Computed values

| Formula | Space group | Functional | ε′(633 nm) | Imaginary permittivity ε″ at 633 nm |
|---|---|---|---|---|
| rhombohedral Sr3Cu2Ga7 | R-3m | DFT-r2SCAN | -11 | 18 |
| rhombohedral Sc8CP3Se4 | R-3m | DFT-r2SCAN | 9.2 | 6.5 |
| tetragonal CrMn5Co2 | I4/mmm | DFT-r2SCAN | 8.5 | 25 |
| SrCaAu | I4mm | DFT-r2SCAN | -12 | 8.0 |
| HfCoB3 | Cmcm | DFT-r2SCAN | 7.4 | 20 |
| orthorhombic Nb2As | Pnma | DFT-r2SCAN | -1.7 | 23 |
| Pd6GaGe | I-42m | DFT-r2SCAN | -4.6 | 25 |
| ZrPd3Au2 | Cmmm | DFT-r2SCAN | 5.0 | 23 |
| ZrTaW4 | F-43m | DFT-r2SCAN | 13 | 33 |
| orthorhombic ordered Ba0.5Sr0.5Al2 | Imm2 | DFT-r2SCAN | 7.0 | 30 |
| MnP-type nickel monosilicide | - | DFT-r2SCAN | 7.6 | 20 |
| Sr2Pd6SnAs | R-3m | DFT-r2SCAN | -0.23 | 17 |
| Heusler GdCu2In | - | DFT-r2SCAN | -7.8 | 23 |
| tetragonal Rh2PtZn4 | I4/mmm | DFT-r2SCAN | -0.07 | 29 |
| tetragonal LaPdPtSi2 | P4/nmm | DFT-r2SCAN | -1.2 | 11 |
| MoRuB | Pnma | DFT-r2SCAN | 14 | 34 |
| Cu2AuZn5 | Fmmm | DFT-r2SCAN | -17 | 18 |
| hexagonal EuCoOS | P63mc | DFT-r2SCAN | 3.2 | 2.7 |
| orthorhombic BaCu2Ga | Pmmn | DFT-r2SCAN | -5.6 | 15 |
| cubic Sr2FeHfO6 | Fm-3m | r²SCAN+U | 1.7 | 1.2 |
| rhombohedral Ca3Ni6GaB2 | R-3m | DFT-r2SCAN | -4.7 | 12 |
| trigonal Ti3PO2 | P-3m1 | DFT-r2SCAN | -12 | 16 |
| Pd2PtSi | Fmmm | DFT-r2SCAN | -1.7 | 30 |
| Dy | R-3m | DFT-r2SCAN | -2.4 | 20 |